With r²SCAN+rVV10 on rescaled r²SCAN geometries, we obtain for S migration by the interstitial mechanism in W (Im-3m) (remark: not checked against measurements; the barrier differs much at the rougher settings that chose the path) a migration barrier for 3D diffusion without ZPE correction of 0.22 eV and a migration energy Em for three-dimensional diffusion including r2SCAN ZPE of 0.20 eV.
Calculations on a surface Hf atom (bonded to 6 O, and to O of the adsorbate; 1.1 Å below the adsorbate-free surface's top heavy atom) beside intact adsorbed acetylacetone (enol) on clean monoclinic HfO₂(001) slab (coverage 0.95 per nm²) with r²SCAN ΔSCF on r²SCAN+rVV10 geometries (remark: its lab check passed, but had no case like this; the surface is metastable, as it has a lower form; its calibration, in a metal, may not carry over; at best metastable, as a reacted form is lower; a bond of the surface opens; less sure for a transition metal in a compound) yield a Hf 4f7/2 binding energy (referenced to the vacuum level of the adsorbate-free surface, calibrated to one measured line) of 22.26 eV.
With LAK on r²SCAN geometries, we obtain for an H atom (neighbours Ga at 1.65 Å (which has 3 O), Zn at 1.75 Å (3 O); nearest O at 2.78 and 2.82 Å) at an O vacancy holding one H (charge +1; as H on metal; the missing O was bonded to 2 Ga and 1 Zn; nearest metals Ga at 1.8 Å, Zn at 1.8 Å, Ga at 2.9 Å, Zn at 3.8 Å and Ga at 3.9 Å) in amorphous InGaZnO₄ (remark: such values missed their lab check, which had only other elements; a learned potential made the glass) an electric quadrupole coupling constant C_Q of the ²H nucleus of 0.072 MHz and an EFG tensor asymmetry of 0.28.
With r²SCAN on r²SCAN+rVV10 geometries, we obtain for the reaction Si-CH3 + HCl → Si-Cl + CH4 of one molecule with one Si-CH3 bond in organosilicate glass (SiCOH) with one methyl group to each Si (modelled as Si22C22O33H66) (at one 1.84 Å bond picked for a low transition state, with the attacked Si bonded to 3 O and 1 C, and the leaving C to 3 H and 1 Si at angles of 111°, 111° and 112° to the bond) (remark: the same calculation in r2SCAN+rVV10 missed its lab check on reaction energies; the glass is a bond-switching model) a reaction energy ΔE (from the isolated molecule and bare glass, byproduct released as gas, negative if favorable) of -1.05 eV.
Calculations on B1 SbY (r2SCAN structure) with r²SCAN + spin-orbit coupling (remark: without dispersion, so weakly bound layers or chains may lie too far apart) yield a ⟨vF⟩ of 7.05 ×10⁵ m/s.
With r2SCAN, we obtain for W on the Cu sublattice at the Σ5 (310)[001] symmetric tilt GB of θ-phase CuAl₂ (one solute atom per 0.91 nm²) (remark: not checked against measurements) an effect of solute on work of separation, per solute atom, Rice-Wang (positive = cohesion-enhancing, negative = embrittling), ground-state solute site on either fracture surface of 0.15 eV, a change in work of separation per area, solute in the most favourable surface site on either side of the fracture of 0.03 J/m^2 and a fracture-surface segregation energy, lowest over the sites of both surfaces, relative to substitutional solute in bulk CuAl₂ (negative = attractive) of -0.14 eV.
Calculations on cleavage of adsorbed HI into coadsorbed H and I on an Mo(110) surface with a preexisting I coverage of 6.2 nm⁻² (1.12 nm² cell) with rev-vdW-DF2 (remark: this method missed its lab check on clean surfaces' barriers; any barrier to entering the layer is left out) yield an ETS relative to the gas-phase reactant of -0.20 eV.
Calculations on an O atom (bonded to 2 Ga and 1 Zn; 3.34 Å from the defect) at an O vacancy holding one H (charge -1; as H on metal; the missing O was bonded to 3 In and 1 Ga; nearest metals Ga at 2.3 Å, In at 2.3 Å, In at 2.4 Å, In at 2.5 Å and Zn at 3.1 Å) in amorphous In-Ga-Zn oxide (In:Ga:Zn = 1:2:1) with LAK on r²SCAN geometries (remark: such values missed their lab check; a learned potential made the glass; it may ionize in a larger cell; metals trap two of the electrons, and in HSE06 such forms are almost never as stable as charge +1; includes a lasting rearrangement of the glass) yield a ¹⁷O quadrupolar coupling constant C_Q of 4.98 MHz.